First-principles data

MgZr3Ir2NiGa2 (Amm2) was studied in HISS, where its density of states within about 0.4 eV of the Fermi level equals 0.397 states/eV per atom.

Within r2SCAN+D4, neutral antisite Se on the Al sublattice (SeAl) in InAlSe3 (Cmc21) (supercell size: 30 atoms) is found to have a net spin moment of the cell of 1 μB and a largest spin moment on one atom of 0.318 μB.

A neutral vacancy on the Se sublattice (VSe) (site 3 of 6) in CdHg2Zn3Se6 (Pmm2) (supercell size: 24 atoms) was studied in r²SCAN, where its mean outward shift of the defect site's first shell of neighbours equals -0.228 Å and its largest shift of a host atom equals 1.625 Å.

the (010) VInF3 surface (C2/m) (8.0 Å thick film) was studied in PBEsol+DMFT, where its largest lasting moment of a d shell in the paramagnet equals 2.942 μB and its largest instantaneous moment of a d shell equals 2.996 μB.

Within HSE12s, the (010) Pb2CdSSe2 surface (Imm2) (8.9 Å thick film) is found to have a computed band gap of 1.37 eV.

Within PET-OMat-S (machine-learned potential), TiRuFeGe (F-43m) is found to have a lowest optical phonon at the zone centre (negative if imaginary) of 215.1 cm⁻¹.

Pt substituting for Mo (PtMo) in MoP2 (Cmc21) (1 of 12 replaced) was studied in HSE, where its substitution energy equals 2.33 eV.

Within DFT-LDA, a sheet of InGeTe3 (P-31m) (1 layer) is found to have an electron affinity of 4.58 eV.